## MgO (Fm-3m, no. 225), primary knock-on oxygen atom, 184-atom simulation box at 0 K, one trajectory at recoil energy 20.6 eV, 6 bonded Mg neighbours, knock-on direction tilted approx. 3° from [110] and 44° from the direction towards one of them, O atom 3.0 Å forward along the recoil axis and 0.2 Å off it
r2SCAN results
remark: not checked against measurements
stored energy E_stored of the displacement damage after structural relaxation: 10.06 eV

## SiC (P6_3mc, no. 186), primary knock-on silicon atom, polytype 4H, site: one of the inequivalent positions, coordination: 4 C, cell: 192 atoms at 0 K, recoil direction: [1 -0.01 -0.99 -0.23], angle to bonded-neighbor direction: 4°, impact parameter: 0.1 Å to C lying 1.9 Å ahead, recoil energy: 20.6 eV, one run
RPBE on r2SCAN geometries results
remark: not checked against measurements
stored energy E_stored of the displacement damage after structural relaxation: 10.00 eV

## HfO2, primary knock-on oxygen atom, monoclinic baddeleyite structure, axes a < b < c, β = 99°, bonded to 3 Hf, 192-atom cell at 0 K, kicked along [-1 -0.35 0.36], 68° from pointing at a bonded neighbour, on a line that passes 0.8 Å from the Hf atom 3.5 Å ahead
r2SCAN molecular dynamics results
remark: not checked against measurements
excess energy of the relaxed damaged cell over the undamaged cell following a recoil of 35.7 eV: 5.06 eV

## SiGe (F-43m, no. 216), primary knock-on germanium atom, PKA coordinated by 4 Si, 144-atom supercell, 0 K, recoil direction [0.17 -1 0.01], 48° from the direction to a bonded neighbor, impact parameter 1.6 Å with the Si atom 4.3 Å ahead
r2SCAN molecular dynamics results
remark: not checked against measurements
excess energy of the relaxed damaged cell over the undamaged cell following a recoil of 18.8 eV: 6.86 eV
excess energy of the relaxed damaged cell over the undamaged cell following a recoil of 20.6 eV: 6.98 eV